At the PBEsol ΔSCF on r²SCAN+rVV10 geometries level, a surface Ni atom (bonded to 5 Si, and to Mg of the adsorbate; 0.1 Å below the adsorbate-free surface's top heavy atom) beside adsorbed MgCp2 (with a ligand detached from its metal) on NiSi(010) (clean surface, Pnma indexing, b = shortest axis) (adsorbate coverage of 0.89 per nm²) (remark: its lab check passed, but had no case like this; the thin slab distorts; the surface is metastable, as it has a lower form; partly dissociated, with a bond stretched by over 18%; at best metastable, as a reacted form is lower) shows a core-level Ni 2p3/2 binding-energy shift (relative to the substrate's own line) of -0.54 eV.